Within r2SCAN+rVV10, an isolated N atom on unsupported graphene containing an SW(55-77) defect (remark: r2SCAN+rVV10 missed the one such barrier measured; bonds of the sheet break open; only between two bound sites, not for getting free; leaving the opening costs more) is found to have a barrier to pass through the sheet from its deepest site of 2.32 eV.
Within HSE06+rVV10 on r2SCAN+rVV10 geometries, Cr on free-standing pristine 1L 1H-WSe$_2$ under +6% biaxial strain (tensile) (remark: not checked against measurements; the top is a crossing of two electronic states) is found to have a penetration barrier through the sheet from the most stable site of 1.10 eV.
Within RPBE on r2SCAN+rVV10 geometries, one Y atom on a free-standing 1H-MoSe$_2$ sheet missing one complete MoSe_6 trigonal prism (remark: not checked against measurements; the empty opening is metastable; leaving the opening costs more) is found to have a penetration barrier through the sheet from the most stable site of 0.35 eV.
Hf single atom + V_S(top) in free-standing 1T-TiS$_2$ monolayer was studied in rev-vdW-DF2 on r2SCAN+rVV10 geometries (remark: not checked against measurements; the atom pulls one of the sheet's from its place), where its penetration barrier through the sheet from the most stable site equals 1.12 eV.
Within rev-vdW-DF2 on r2SCAN+rVV10 geometries, one Sc atom on free-standing monolayer 1H-WSe2 with a vacancy of one W and all its six Se neighbours (remark: not checked against measurements; the empty opening is metastable; leaving the opening costs more) is found to have a penetration barrier through the sheet from the most stable site of 0.43 eV.
Within rev-vdW-DF2 on r2SCAN+rVV10 geometries, single Au atom on freestanding 1H-MoTe$_2$ monolayer with an Te divacancy formed by removing the top and bottom Te atoms of one column (remark: not checked against measurements; leaving the opening costs more; at its deepest site the atom has taken the place of one Mo, which it pushed off) is found to have a penetration barrier through the sheet from the most stable site of 0.72 eV.
Within RPBE-D3(0) on r2SCAN+rVV10 geometries, one O atom on free-standing graphene with a divacancy whose 4 rim atoms each carry one H (remark: r2SCAN+rVV10 missed the one such barrier measured; only between two bound sites, not for getting free; a lower state that displaces an atom of the sheet isn't counted; partly strain, at r2SCAN+rVV10's lattice constant) is found to have a barrier to pass through the sheet from its deepest site of 0.81 eV.
Ti on free-standing pristine 1L 1H-WSe$_2$ under +2% biaxial strain (tensile) was studied in r2SCAN+rVV10 (remark: not checked against measurements; assumes that the spin changes freely; at its deepest site the atom has taken the place of one W, which it pushed off), where its penetration barrier through the sheet from the most stable site equals 1.73 eV.